At the HSE06 ΔSCF level, an added N atom (bonded to 3 Si at 1.81 to 1.82 Å; 1.2 Å into the Si0.75Ge0.25 from the interface) at a Si dangling bond (backed by three Si, a centre of the Pb family) with N in place of the Si (charge 0; 1.2 Å into the Si0.75Ge0.25 from the interface) in a stack of SiO2 on Si0.75Ge0.25(110) strained to Si (remark: atoms' shifts narrowly missed their lab check; one small model of the interface) shows a N 1s BE referenced to the Si0.75Ge0.25 VBM (calibrated to a single experimental peak) of 397.43 eV. According to r2SCAN-D4//ωB97X-D3(BJ), the gas-phase dissociative ionization e⁻ + Mg(EtCp)(OH) → Mg(OH)⁺ + EtCp + 2 e⁻ (remark: not checked against measurements) has a thermodynamic threshold energy at 0 K of 10.74 eV. According to HSE06, the (Vac(C) + Si(C)) complex in C (Fd-3m, cubic) (charge 0, spin 1, about D3d symmetry, nucleus: Si with 6 C at 1.98 to 1.99 Å, part of the defect, 1.98 Å from the atom with the most spin) (remark: the isotropic part lacks core polarization) has a smallest-magnitude principal value of the ²⁹Si hyperfine tensor of 91.6 MHz, a ²⁹Si A-tensor principal component of second-largest magnitude of 96.6 MHz and a ²⁹Si principal hyperfine coupling constant of largest magnitude of 96.6 MHz. At the r2SCAN+rVV10 level, Br-substituted β-Si3N4(10-10) (3.0 N nm⁻² removed from the bare surface, 3 Br added per N removed) (1.32 nm² cell) (remark: a rebuilt layer, which a real surface needn't reach; this coverage is unstable against its neighbours, or a lower structure was missed) shows an initial mean Bader charge on lifted surface Si with 1 bonds to added Br of 3.16 e, a final mean Bader charge on lifted surface Si with 1 bonds to added Br of 3.08 e, an average pre-modification Si–N bond distance over the unbroken backbonds of lifted surface Si coordinated to 1 added Br of 1.672 Å and a mean intact Si–N back-bond length after modification for a raised surface Si atom bound to 1 added Br of 1.753 Å. According to PBEsol ΔSCF on r2SCAN+rVV10 geometries, an In atom (in C2H6In; bonded to 2 C, and to P and In of the surface) of reacted InMe3 (split into C2H6In (on In and P) and CH3 (on P)) on bare InP(110) (coverage 0.68 per nm²) (remark: its lab check passed, but had no case like this; other products may be lower) has an EB(In 3d5/2) − EB(substrate In 3d5/2) of -0.63 eV. According to PBE0-D3(BJ)//ωB97X-D3(BJ), the reactant complex of the gas-phase oxidative addition WCp2 + N2H4 → W(NH2)2Cp2 (triplet) (remark: not checked against measurements; strong spin-orbit coupling is left out) has a ΔH(298 K) relative to separated reactants of -16.0 kJ mol⁻¹. According to HSE06 on r2SCAN geometries, an O atom (bonded to 2 In and 1 Ga; 2.40 Å from the defect) at an O vacancy with one H 2.9 Å away (charge -1; as H on metal; the missing O was bonded to 2 In, 1 Ga and 1 Zn; the metals nearest to the vacant site are Ga at 1.4 Å, In at 2.0 Å, In at 2.2 Å, Zn at 2.4 Å and Ga at 3.2 Å) in amorphous In-Ga-Zn-O (In:Ga:Zn = 3:1:1) (remark: such values missed their lab check; a learned potential made the glass; the structure isn't a minimum in HSE06; it may ionize in a larger cell; metals trap two of the electrons, and in HSE06 such forms are almost never as stable as charge +1) has a ¹⁷O quadrupolar coupling constant C_Q of 5.78 MHz. According to DD-r2SCAN, the (Vac(O) + Vac(O)) complex in α-Al2O3 (R-3c, rhombohedral) (net spin 0 μB at charge +2 and 1 μB at charge +1) has a (2+/1+) charge transition level above the VBM of 4.84 eV and a (2+/1+) charge transition level below the CBM of 5.31 eV. At the optB88-vdW on rev-vdW-DF2 geometries level, an ordered monolayer of the thiol C6HF5S (R-SH → RS* + ½ H2, R = pentafluorophenyl) on pristine (0001) facet of Ru (3.17 molecules per nm², 2 per cell) (remark: not checked against measurements; a ring has leant over, and binds through its carbons) shows a reaction energy per molecule relative to the uncoated surface and gas-phase molecules (negative = favorable) of -2.61 eV. At the HSE06 level, Si(Y) in C-type Y2O3 (charge 0, spin 1/2, on the Y site with 6 O at a mean 2.28 Å, about C1 symmetry, nucleus: O with 4 Y at 2.21 to 2.31 Å, 2.31 Å from the atom with the most spin) (remark: this charge is never the stable one) shows a ¹⁷O principal hyperfine coupling constant (smallest in magnitude) of -8.89 MHz, a principal component of A(¹⁷O) with the second-largest magnitude of -9.10 MHz, an oxygen-17 hyperfine interaction tensor eigenvalue farthest from zero of -14.4 MHz and a core correction A1c to the ¹⁷O Fermi-contact hyperfine coupling of 1.02 MHz. According to binary-encounter-Bethe (BEB) theory on Hartree-Fock orbitals with an ωB97M-V threshold, gaseous Ga(iPr) (name: isopropylgallium) (remark: this method missed its lab check) has a maximum total EI cross section of 12.0 Å². At the r2SCAN+rVV10 level, cation–anion co-doped tetragonal ZrO2 (P42/nmc) with Y on 3.12% of cation sites and Cl on 1.56% of anion sites (stress-free, one quasi-random Zr31YO63Cl cell) shows a Q_Bader(Y), mean of 2.26 e, a Q_Bader(Zr), mean of 2.69 e, a Q_Bader(O), mean of -1.35 e and a Q_Bader(Cl), mean of -0.70 e. At the LDA on r2SCAN+rVV10 geometries level, a free-standing (010) slab of polar orthorhombic (Pca21) Hf0.5Zr0.5O2 with 6 cation layers (polar axis c, Hf and Zr in alternate planes, 2×1 cell, bare, doped with 1 Si for Hf per 53 Å² cell, dopants in the second cation layer) (remark: not checked against measurements) shows a Si incorporation energy with uptake of α-cristobalite SiO2 and release of monoclinic HfO2 of -0.280 eV per Si and a doping-induced change in the vacuum level difference (dopant-side surface minus opposite surface) of 0.12 eV. According to r2SCAN, Si on Al's site next to a vacancy of Al in zinc-blende AlAs (F-43m) (in its lowest form at each charge) (remark: not checked against measurements) has a charge-state -1 relaxation volume, Fermi level pinned to the valence band edge of -14.2 Å^3, a relaxation volume at charge -1, Fermi level at the bottom of the conduction band of -11.1 Å^3, a lower bound over defect orientations of the formation energy change per unit tensile biaxial strain in the (001) plane, charge -1, Fermi level at VBM of 60 meV/%, a max. slope of formation energy vs. (001) biaxial tensile strain across orientational variants of the defect, q = -1, EF = VBM of 84 meV/%, a lowest slope of formation energy vs. tensile strain among defect orientations, uniaxial stress along [110], charge -1, Fermi level at the valence band maximum of 5 meV/% and a max. dE_f/dε over orientations (uniaxial stress ∥ [110], tensile ε > 0, q = -1, EF = E_VBM) of 63 meV/%. At the r2SCAN-D4/SMD//B3LYP-D4 level, the aqueous cleavage of the Si-H bond of Si(SiH3)2F-H (a cluster model of silicon) by NH2O⁻ (3 further explicit waters, etchant at 1 mol/L, an alternative to the lowest path found, associative path) (remark: this method missed its lab check; rough, as a constrained structure stands in for a saddle) shows a Gibbs free energy barrier at 25 °C (largest rise from the reactants or any preceding minimum) of 66.1 kJ mol⁻¹. According to HSE06 on r2SCAN geometries, an O atom (bonded to 3 Ga; 3.15 Å from the defect) at an O vacancy holding one H (charge +1; as H on metal; the missing O was bonded to 3 Ga; nearest metals Ga at 1.9 Å, Ga at 2.2 Å, Ga at 2.6 Å, Ga at 2.7 Å and Ga at 2.9 Å) in amorphous-phase Ga2O3 (remark: such values missed their lab check; a learned potential made the glass) has a ¹⁷O quadrupolar coupling constant C_Q of 5.38 MHz. According to PBEsol, the band of the antisymmetric C-H stretch of CH3 bonded to C (3 modes per cell) at the reacting site after the step O-H* + AlEt3 → O-AlEt2* + C2H6 on hydroxylated monoclinic HfO2(-111), with 2.3 terminal OH and 2.3 bridging OH per nm² (1.3 nm² cell) (remark: not checked against measurements; the product may have lower forms; rough, from few k-points) has an IIR per cell (in-plane, x + y) of 94 km/mol. At the r2SCAN+rVV10//rev-vdW-DF2 level, TiI4 adsorbed on an aluminum-terminated Al3Ti(110) slab precovered with 17.1 hydrogen atoms per nm² (1.4 nm² cell) (remark: the same calculation in rev-vdW-DF2 missed its lab check on clean surfaces; the surface itself rearranges; the layer rearranges into a higher form than its reference, and a lower one may exist; an adsorbed state may be short-lived; it may split as it lands; may include the slab's own magnetism; the search may have missed a lower arrangement of the layer) shows a weakening of adsorption relative to the clean surface (positive if weaker) of 1.26 eV. According to r2SCAN, fcc Ir Σ5 (001) twist grain boundary containing W (substituting on the most compressed Ir site, one solute atom per 0.74 nm²) (remark: this method missed its lab check) has an energy change on moving the solute from a substitutional site in bulk Ir to the segregation site of 0.11 eV. At the optB88-vdW//rev-vdW-DF2 level, the surface reaction SiHCl3_ad → SiHCl2_ad + Cl_ad on Si-terminated MoSi2(112) (tetragonal phase) in the presence of 12.1 coadsorbed O per nm² (1.24 nm² cell) (remark: the same calculation in rev-vdW-DF2 missed its lab check on clean surfaces' barriers; the surface itself rearranges; the layer has a lower arrangement that the search missed; may include a further rebuilding of the surface; the barrier may be too low, as DFT didn't follow the whole path) shows an activation barrier relative to the adsorbed reactant of 1.23 eV and a reverse activation barrier from the separately adsorbed products of 1.45 eV. At the PBEsol at r2SCAN's lattice level, a defect pair of a C self-interstitial and a vanadium-for-Si substitution in 4H-SiC (4H polytype, charge 0, Cs symmetry, local vibrational mode: the 3rd highest of 3, mostly of atoms other than the defect's C, in a phonon gap) (remark: its lab check passed, but had no case like this) shows a wave number within the harmonic approximation of 654 cm⁻¹. According to HSE06, a Hf atom (bonded to 5 O at 1.94 to 2.12 Å; 3.2 Å from the defect's centre; 1.4 Å into the amorphous HfO2 from the interface) at an O vacancy with added 2 H (charge +4; 0.3 Å into the amorphous HfO2 from the interface) in a stack of amorphous HfO2 on amorphous SiO2 (remark: one small model of the interface; includes a wider rearrangement of the stack; an unsure alignment; the passivant doesn't stay bonded at the defect) has a ground-state IAO charge of Hf of 1.58 e. According to LAK on r2SCAN geometries, an O atom (bonded to 1 Ga and 2 Zn; 3.18 Å from the defect) at an O vacancy holding one H (charge +1; as H on metal; the missing O was bonded to 2 Ga and 1 Zn; nearest metals Ga at 1.6 Å, Zn at 1.9 Å, Ga at 2.1 Å, Zn at 3.4 Å and Zn at 3.7 Å) in amorphous ternary oxide containing gallium and zinc in a mole ratio of 2 to 1 (remark: such values missed their lab check; a learned potential made the glass) has a ¹⁷O quadrupolar coupling constant C_Q of 3.13 MHz. According to HSE06-D3(BJ)//r2SCAN+rVV10, the etch step (*O)SiF3 + *Si-F → *O-*Si + SiF4(g) (SiF4 leaving, with a neighbour's F; once the site has reacted with 2 HF) on a-SiO2 with F at an areal density of 4.1 × 10¹⁴ cm⁻² (at the Si that starts bonded to F at 1.56, F at 1.57, F at 1.57 and O at 1.60 Å, whose 1.60 Å bond breaks, 1.45 nm² cell) (remark: one edge is a state of the slab's back; one patch of a glass that a learned potential made; one site of one small amorphous model; the surface is metastable, as it has a lower form) has a bottom of the slab's unoccupied states relative to vacuum at the end of the step, with any evolved gas removed of -2.19 eV.